Cs₂PdHgBr₆ (I4/mmm, no. 139)
functional: DFT-r2SCAN
calculated Eg: 1.08 eV

AgBi₂S₃Cl (P2₁/m, no. 11), under biaxial strain of -1% in the (001) plane
functional: PBE0@PBE
calculated Eg: 2.17 eV